O3 adsorbed on hydroxylated monoclinic ZrO2(-111), with 2.3 terminal OH, 2.3 bridging OH and 2.3 H2O per nm², coverage 0.75 per nm², intact by r²SCAN+rVV10 -> surface preparation energy (distortion to the adsorption geometry) 0.14 eV, adsorbate contribution to the deformation energy 0.05 eV, interaction energy (E_int) of the distorted fragments, adsorbate and surface -1.05 eV, nonlocal dispersion component of E_ads -0.25 eV, change in vibrational zero-point energy (ZPE) due to adsorption 0.05 eV, highest adsorbate harmonic frequency 1153 1/cm
Hf(NMe2)4 adsorbed on fluorinated anatase TiO2(001), with 4.7 terminal F per nm², adsorbed as the whole molecule, 0.78 per square nanometre by r²SCAN+rVV10 (remark: the real surface's reconstruction is left out; at best metastable, as a reacted form is lower in r2SCAN+rVV10) -> surface preparation energy (distortion to the adsorption geometry) 1.77 eV, adsorbate contribution to the deformation energy 1.99 eV, interaction energy (E_int) of the distorted fragments, adsorbate and surface -6.83 eV, nonlocal dispersion component of E_ads -1.09 eV
BuSH adsorbed on bare monoclinic HfO2(-111), coverage 0.76 per nm², intact by r²SCAN+rVV10 -> surface preparation energy (distortion to the adsorption geometry) 0.19 eV, adsorbate contribution to the deformation energy 0.07 eV, interaction energy (E_int) of the distorted fragments, adsorbate and surface -1.60 eV, nonlocal dispersion component of E_ads -0.46 eV
CoCp2 adsorbed on bare Pd(111), adsorbed as the whole molecule, 0.95 per square nanometre by r²SCAN+rVV10 (remark: partly dissociated, with a bond stretched by over 18%) -> surface preparation energy (distortion to the adsorption geometry) 0.32 eV, adsorbate contribution to the deformation energy 4.38 eV, interaction energy (E_int) of the distorted fragments, adsorbate and surface -6.94 eV, nonlocal dispersion component of E_ads -1.04 eV